Simulation summary

Within PET-OMat-S (machine-learned potential), Cu3SbS2Te2 (space group Cmm2) is found to have a lowest optical-branch frequency at the BZ center (negative for an imaginary mode) of -27.69 1/cm.